| crystal | functional | remark | adsorption free energy in the harmonic approximation at 200 °C and 10 Pa [eV] | adsorption free energy in the harmonic approximation at 300 °C and 10 Pa [eV] | adsorption free energy in the harmonic approximation at 400 °C and 10 Pa [eV] |
|---|---|---|---|---|---|
| RuOF₃ on the (0001) surface of ruthenium | r2SCAN+rVV10//rev-vdW-DF2 | the same calculation in rev-vdW-DF2 missed its lab check on binding energies | -3.64 | -3.34 | -3.05 |
| HI on the (321) surface of molybdenum | optB88-vdW//rev-vdW-DF2 | the same calculation in rev-vdW-DF2 missed its lab check on binding energies | 0.13 | 0.36 | 0.58 |
| cyclic adsorbate cyclo[C(CHCH₃)CHCHCHCH] on an Ir(211) slab | optB88-vdW//rev-vdW-DF2 | the same calculation in rev-vdW-DF2 missed its lab check on binding energies | -2.30 | -1.99 | -1.69 |
| TiI₃(ads) on Si-terminated TiSi₂(111), C54 phase | optB88-vdW//rev-vdW-DF2 | the same calculation in rev-vdW-DF2 missed its lab check on binding energies | -1.37 | -1.09 | -0.81 |
| MoF₅ on Si-terminated h-MoSi₂(10-11) | rev-vdW-DF2 | this method missed its lab check on binding energies; the surface itself rearranges | -0.83 | -0.53 | -0.23 |
| BH₂N(C(CH₃)(NCH₃))(CH₃) adsorbate on the Rh(111) slab | rev-vdW-DF2 | this method missed its lab check on binding energies | -1.34 | -1.02 | -0.71 |